DFT results

Calculations on PmPr2Tl3S6 [C2/m] with r²SCAN+rVV10 yield an electron effective mass along b of 0.61 m₀, a m_e*[100] of 0.61 m₀ and a m_e* (⊥ ab) of 5.7 m₀. With DFT-r2SCAN, we obtain for Cu2ZrSc [P4/mmm] a CIELAB lightness L* of 73, a CIELAB a* (+ red, − green) of 0.00, a colour coordinate b* of 12 and a CIELAB chroma C* of 12. Calculations on Sr3PdZn3 [C2/m] with DFT-r2SCAN yield a volume per atom of 27.5 Å³/atom. With DFT-r2SCAN, we obtain for AuTcP2O8 [P-1] a P–O nearest-neighbor distance of 1.52 Å, a Tc–O nearest-neighbor distance of 1.96 Å and an Au–O nearest-neighbor distance of 2.04 Å.